crystal; symmetry; method; remark; formation energy [eV per atom]
AlPS₄; I222, #23; PBEsol+D3; doubtful: it includes the strain energy of another functional's geometry; -0.6
Ru₂FePd₅; I4/mmm, #139; DFT-HSE06; "not the ground state; doubtful"; -0.1
Hf2Ta2CN3; P4mm; DFT-r2SCAN; -; -1.4
NbIrAl2; P4/mmm; SCAN; doubtful: it includes the strain energy of another functional's geometry; -0.8
PdPtTe₂; Pmmm, #47; DFT (LDA); doubtful: it includes the strain energy of another functional's geometry; -0.1
CaPtAl; P4/nmm, #129; PET-MAD-S 1.6 (machine-learned potential); -; -1.0
Ti₂PtAgAl₂; P6̄m2, #187; DFT-PBEsol; -; -0.6
CdIn₂GeO₆; R3, #146; DFT-HSE06; doubtful: it includes the strain energy of another functional's geometry; -1.5
NaLiZrSe3; C2/m; PET-OMAD-S (machine-learned potential); -; -1.3
Cs₂AgPBr₆; Fm3̄m, #225; AM05; doubtful: it includes the strain energy of another functional's geometry; -1.0
SrMgSn2Al; I-4m2; DFT-HSE06; doubtful: it includes the strain energy of another functional's geometry; -0.3
FeSn₂; Fmmm, #69; vdW-DF-cx; doubtful: it includes the strain energy of another functional's geometry; -0.1